a-InGaZnO4 obtained at a quenching rate of 3 K ps⁻¹, O atom (bonded to 1 In and 2 Zn; 3.59 Å from the defect) at an O vacancy holding two H (charge 0; as two H on metals; the missing O was bonded to 3 Ga; nearest metals Ga at 1.6 Å, Ga at 2.1 Å, Ga at 2.8 Å, Ga at 2.9 Å and Zn at 3.3 Å)
functional: r2SCAN
remark: not checked against measurements; a learned potential made the glass; includes a lasting rearrangement of the glass; with the core hole its sign may differ
initial-state O 1s core-level binding energy shift relative to the O average in the defect-free film: -1.03 eV
initial-state O 1s core-level binding energy shift relative to the same atom in the defect-free structure: -0.11 eV